First-principles data

Task: estimate the PBEsol result for LiTlS₂ (P4̄m2).
Answer: lowest zone-center optical phonon frequency (negative if imaginary) 71.62 1/cm

Task: estimate the r2SCAN result for ordered Si₀.₅Ge₀.₅ (P6₃mc) (+1% biaxial strain parallel to (101̄0), zero out-of-plane strain).
Answer: lowest zone-center optical phonon frequency (negative if imaginary) 68.17 1/cm

Task: estimate the HSE06 result for InGa3P3As (R3m) (-1% biaxial strain in the (0001) plane).
Answer: lowest zone-center optical phonon frequency (negative if imaginary) 47.41 1/cm

Q: What does HSE06 give for ZnY₂Sc (P4/mmm)?
A: The lowest zone-center optical phonon frequency (negative if imaginary) is 101.4 1/cm.